{"formula": "hcp lanthanum(10-10) surface", "case": "slab thickness = 6.3 Å", "xc": "GGA-PBEsol", "surface energy [J/m2]": 0.84}
{"formula": "PtPdSi2(010) surface", "sg": "Pmc2_1, no. 26", "case": "slab thickness = 12.2 Å", "xc": "PET-OMat-S (machine-learned potential)", "surface energy [J/m2]": 1.76}
{"formula": "PdCo2", "sg": "P63/mmc", "case": "(10-10) surface, 14.5 Å film", "xc": "GGA-PBE", "surface energy [J/m2]": 1.85}
{"formula": "ordered Cd0.5Hg0.5S(11-20) surface", "sg": "P3m1, no. 156", "case": "slab thickness = 4.2 Å", "xc": "PET-MAD-S 1.6 (machine-learned potential)", "surface energy [J/m2]": 0.28}